Computed values

When the Si_C-H_i complex in cubic diamond (carbon) (total magnetization (μB): 1 for q = 0, 0 for q = -1, metastable minimum for q = -1) is calculated with hybrid DFT (HSE06) (remark: the pair isn't bound at some charges; such energies were too low in their lab check), the vertical emission energy for radiative electron capture at charge state 0 is 1.34 eV, the vertical absorption energy for exciting an electron from the defect at charge -1 to the conduction band is 1.65 eV, the Eem^vert (h⁺ capture, initial q = -1) is 3.64 eV and the vertical optical ionization energy, hole to the valence band, initial charge state 0 is 3.96 eV.
We ran DFT (r2SCAN) on the B_C-Vac_Si complex in 4H-carborundum (P63mc, hexagonal) (h site of Si, k site of C, net magnetization 1 μB in the +2 charge state and 0 μB in the +1 charge state, +1 charge state in a metastable structure) (remark: it has rearranged away from the named sites; a lower state was found; one charge is never the lowest (negative U); the same atoms are lower as another defect; such energies were too low in their lab check) and found that its vertical emission energy for radiative electron capture at charge state +2 is 1.36 eV, its vertical absorption energy for exciting an electron from the defect at charge +1 to the conduction band is 1.92 eV, its Eem^vert (h⁺ capture, initial q = +1) is 0.69 eV and its vertical optical ionization energy, hole to the valence band, initial charge state +2 is 1.24 eV.
We ran DD-r2SCAN on the S_O-H_i complex in quartz (silicon(IV) oxide) (P3221, trigonal) (total magnetization (μB): 0 for q = +1, 1 for q = 0, metastable minimum for q = 0) (remark: a lower electronic state was found; one charge is never the lowest (negative U); such values missed their lab check) and found that its vertical emission energy for radiative electron capture at charge state +1 is 0.80 eV, its vertical absorption energy for exciting an electron from the defect at charge 0 to the conduction band is 7.86 eV, its Eem^vert (h⁺ capture, initial q = 0) is 2.72 eV and its vertical optical ionization energy, hole to the valence band, initial charge state +1 is 9.78 eV.
We ran hybrid DFT (HSE06) on the point defect Al_N in AlN (aluminium nitride) (N↑ − N↓ equivalent to 3 μB at q = +1 and 2 μB at q = 0) (remark: such energies were too low in their lab check) and found that its vertical emission energy for radiative electron capture at charge state +1 is 1.33 eV, its vertical absorption energy for exciting an electron from the defect at charge 0 to the conduction band is 2.87 eV, its Eem^vert (h⁺ capture, initial q = 0) is 2.72 eV and its vertical optical ionization energy, hole to the valence band, initial charge state +1 is 4.26 eV.
We ran DFT (r2SCAN) on the Au_Si-Si_i complex in Si (elemental silicon) (total magnetization (μB): 1 for q = 0, 0 for q = -1, metastable minimum for q = -1) (remark: it has rearranged away from the named sites; one charge is never the lowest (negative U); one charge would lose its carrier to a band; such energies were too low in their lab check) and found that its Eem^vert (h⁺ capture, initial q = -1) is 0.77 eV.